Computed values

DFT-r2SCAN predicts that orthorhombic Y$_2$CN$_3$Br (space group No. 65) has an electron DOS effective mass of 0.73 m_0, an effective conduction band density of states (300 K) of 1.6e+19 cm⁻³, an energy offset of the second conduction band from the first of 0.90 eV, a hole effective mass of 1.5 m_0, a density of states effective mass of holes of 1.8 m_0 and an effective valence band density of states (300 K) of 6.2e+19 cm⁻³.
r²SCAN+rVV10 gives monoclinic NH$_4$SbF$_6$ (space group No. 15) an electron DOS effective mass of 0.80 m_0, an effective conduction band density of states (300 K) of 1.8e+19 cm⁻³, an energy offset of the second conduction band from the first of 0.70 eV, a hole effective mass of 29 m_0, a density of states effective mass of holes of 29 m_0 and an effective valence band density of states (300 K) of 3.9e+21 cm⁻³.
r²SCAN+rVV10 gives monoclinic YCa$_2$NaCl$_8$ (space group No. 10) an electron DOS effective mass of 4.5 m_0, an effective conduction band density of states (300 K) of 2.4e+20 cm⁻³, an energy offset of the second conduction band from the first of 0.00 eV, a hole effective mass of 8.9 m_0, a density of states effective mass of holes of 8.5 m_0 and an effective valence band density of states (300 K) of 6.2e+20 cm⁻³.
DFT-r2SCAN predicts that monoclinic RuScCa$_2$O$_6$ (space group No. 14) has an electron DOS effective mass of 2.3 m_0, an effective conduction band density of states (300 K) of 8.5e+19 cm⁻³, an energy distance to the next-lowest conduction band with the same spin orientation of 0.32 eV, a hole effective mass of 3.3 m_0, a density of states effective mass of holes of 3.3 m_0 and an effective valence band density of states (300 K) of 1.5e+20 cm⁻³.
r²SCAN+U predicts that Zn3Mn2O7 (space group Cmc21) has an electron DOS effective mass of 0.70 m_0, an effective conduction band density of states (300 K) of 1.5e+19 cm⁻³, an energy distance to the next-lowest conduction band with the same spin orientation of 0.23 eV, an energy distance to the bottom of the conduction band of opposite spin of 1.54 eV, a hole effective mass of 7.4 m_0 and a density of states effective mass of holes of 7.9 m_0.
r²SCAN+rVV10 gives rhombohedral Tm$_3$CeK$_3$S$_8$ (space group No. 166) an electron DOS effective mass of 32 m_0, an effective conduction band density of states (300 K) of 4.6e+21 cm⁻³, an energy offset of the second conduction band from the first of 0.18 eV, a hole effective mass of 1.3 m_0, a density of states effective mass of holes of 2.9 m_0 and an effective valence band density of states (300 K) of 1.3e+20 cm⁻³.
r²SCAN+U+rVV10 predicts that TlCrGe2Cl8 (space group P-3) has an electron DOS effective mass of 5.0 m_0, an effective conduction band density of states (300 K) of 2.8e+20 cm⁻³, an energy distance to the next-lowest conduction band with the same spin orientation of 0.06 eV, an energy distance to the bottom of the conduction band of opposite spin of 0.87 eV, a hole effective mass of 4.0 m_0 and a density of states effective mass of holes of 3.8 m_0.
r²SCAN+rVV10 predicts that triclinic C$_{19}$H$_{15}$OP (space group No. 2) has an electron DOS effective mass of 7.8 m_0, an effective conduction band density of states (300 K) of 5.5e+20 cm⁻³, an energy offset of the second conduction band from the first of 0.04 eV, a hole effective mass of 22 m_0, a density of states effective mass of holes of 9.4 m_0 and an effective valence band density of states (300 K) of 7.2e+20 cm⁻³.
r²SCAN+U predicts that orthorhombic VMnSb$_2$O$_8$ (space group No. 65) has an electron DOS effective mass of 6.1 m_0, an effective conduction band density of states (300 K) of 3.8e+20 cm⁻³, an energy distance to the next-lowest conduction band with the same spin orientation of 0.79 eV, a hole effective mass of 8.3 m_0, a density of states effective mass of holes of 7.3 m_0 and an effective valence band density of states (300 K) of 5e+20 cm⁻³.
r²SCAN+rVV10 predicts that monoclinic NpCa$_2$LiSe$_4$ (space group No. 10) has an electron DOS effective mass of 0.31 m_0, an effective conduction band density of states (300 K) of 4.4e+18 cm⁻³, an energy distance to the next-lowest conduction band with the same spin orientation of 1.14 eV, an energy distance to the bottom of the conduction band of opposite spin of 0.46 eV, a hole effective mass of 0.53 m_0 and a density of states effective mass of holes of 1.5 m_0.
r²SCAN+rVV10 gives C6H10EuN3O11P2 (space group C2/c, no. 15) an electron DOS effective mass of 19 m_0, an effective conduction band density of states (300 K) of 2.1e+21 cm⁻³, an energy distance to the next-lowest conduction band with the same spin orientation of 0.01 eV, a hole effective mass of 37 m_0, a density of states effective mass of holes of 18 m_0 and an effective valence band density of states (300 K) of 1.9e+21 cm⁻³.
r²SCAN+U gives KNi2(SeO4)2(OH)·H2O (space group Cm) an electron DOS effective mass of 0.59 m_0, an effective conduction band density of states (300 K) of 1.1e+19 cm⁻³, an energy distance to the next-lowest conduction band with the same spin orientation of 0.43 eV, a hole effective mass of 5.0 m_0, a density of states effective mass of holes of 5.5 m_0 and an effective valence band density of states (300 K) of 3.3e+20 cm⁻³.
r²SCAN+rVV10 gives trigonal SnTbKCl$_6$ (space group No. 163) an electron DOS effective mass of 3.1 m_0, an effective conduction band density of states (300 K) of 1.4e+20 cm⁻³, an energy offset of the second conduction band from the first of 0.00 eV, a hole effective mass of 21 m_0, a density of states effective mass of holes of 22 m_0 and an effective valence band density of states (300 K) of 2.6e+21 cm⁻³.
DFT-r2SCAN gives trigonal Re$_2$PuSr$_3$N$_8$ (space group No. 164) an electron DOS effective mass of 6.9 m_0, an effective conduction band density of states (300 K) of 4.5e+20 cm⁻³, an energy distance to the next-lowest conduction band with the same spin orientation of 0.33 eV, a hole effective mass of 3.0 m_0, a density of states effective mass of holes of 3.5 m_0 and an effective valence band density of states (300 K) of 1.6e+20 cm⁻³.
r²SCAN+rVV10 predicts that monoclinic AgTl$_2$ICl$_4$ (space group No. 10) has an electron DOS effective mass of 1.5 m_0, an effective conduction band density of states (300 K) of 4.5e+19 cm⁻³, an energy offset of the second conduction band from the first of 1.99 eV, a hole effective mass of 1.8 m_0, a density of states effective mass of holes of 3.8 m_0 and an effective valence band density of states (300 K) of 1.8e+20 cm⁻³.
DFT-r2SCAN gives monoclinic Sr(IO$_3$)$_2$·H$_2$O (space group No. 15) an electron DOS effective mass of 1.9 m_0, an effective conduction band density of states (300 K) of 6.7e+19 cm⁻³, an energy offset of the second conduction band from the first of 0.24 eV, a hole effective mass of 3.4 m_0, a density of states effective mass of holes of 4.6 m_0 and an effective valence band density of states (300 K) of 2.5e+20 cm⁻³.
DFT-r2SCAN predicts that cubic RhLi$_4$F$_7$ (space group No. 216) has an electron DOS effective mass of 3.6 m_0, an effective conduction band density of states (300 K) of 1.7e+20 cm⁻³, an energy offset of the second conduction band from the first of 0.41 eV, a hole effective mass of 15 m_0, a density of states effective mass of holes of 35 m_0 and an effective valence band density of states (300 K) of 5.1e+21 cm⁻³.
DFT-r2SCAN gives rhombohedral CsKCl$_2$O$_8$ (space group No. 166) an electron DOS effective mass of 0.57 m_0, an effective conduction band density of states (300 K) of 1.1e+19 cm⁻³, an energy offset of the second conduction band from the first of 1.13 eV, a hole effective mass of 17 m_0, a density of states effective mass of holes of 22 m_0 and an effective valence band density of states (300 K) of 2.6e+21 cm⁻³.
r²SCAN+rVV10 predicts that C9H9BN6O3 (space group P63/m) has an electron DOS effective mass of 2.7 m_0, an effective conduction band density of states (300 K) of 1.1e+20 cm⁻³, an energy offset of the second conduction band from the first of 0.06 eV, a hole effective mass of 3.9 m_0, a density of states effective mass of holes of 4.4 m_0 and an effective valence band density of states (300 K) of 2.3e+20 cm⁻³.
DFT-r2SCAN predicts that triclinic LiNaAs$_2$S$_4$ (space group No. 1) has an electron DOS effective mass of 1.4 m_0, an effective conduction band density of states (300 K) of 4.2e+19 cm⁻³, an energy offset of the second conduction band from the first of 1.71 eV, a hole effective mass of 1.2 m_0, a density of states effective mass of holes of 2.4 m_0 and an effective valence band density of states (300 K) of 9.6e+19 cm⁻³.
r²SCAN+rVV10 predicts that orthorhombic GaCuTeSe (space group No. 24) has an electron DOS effective mass of 0.082 m_0, an effective conduction band density of states (300 K) of 5.9e+17 cm⁻³, an energy offset of the second conduction band from the first of 1.26 eV, a hole effective mass of 0.56 m_0, a density of states effective mass of holes of 1.1 m_0 and an effective valence band density of states (300 K) of 2.9e+19 cm⁻³.
r²SCAN+rVV10 predicts that triclinic MgSb$_2$H$_4$F$_{16}$ (space group No. 2) has an electron DOS effective mass of 0.90 m_0, an effective conduction band density of states (300 K) of 2.1e+19 cm⁻³, an energy offset of the second conduction band from the first of 0.73 eV, a hole effective mass of 25 m_0, a density of states effective mass of holes of 25 m_0 and an effective valence band density of states (300 K) of 3.2e+21 cm⁻³.
DFT-r2SCAN predicts that orthorhombic MgEuH$_4$ (space group No. 36) has an electron DOS effective mass of 0.89 m_0, an effective conduction band density of states (300 K) of 2.1e+19 cm⁻³, an energy distance to the next-lowest conduction band with the same spin orientation of 1.06 eV, an energy distance to the bottom of the conduction band of opposite spin of 0.34 eV, a hole effective mass of 5.3 m_0 and a density of states effective mass of holes of 4.0 m_0.
r²SCAN+U gives monoclinic RhFe$_2$Li$_3$O$_6$ (space group No. 12) an electron DOS effective mass of 29 m_0, an effective conduction band density of states (300 K) of 3.9e+21 cm⁻³, an energy distance to the next-lowest conduction band with the same spin orientation of 0.00 eV, a hole effective mass of 4.4 m_0, a density of states effective mass of holes of 7.1 m_0 and an effective valence band density of states (300 K) of 4.8e+20 cm⁻³.